DFT results

DFT (r2SCAN) predicts that PdAu4InSn2 [Pm] has a density of states within about 0.4 eV of the Fermi level of 0.311 states/eV per atom.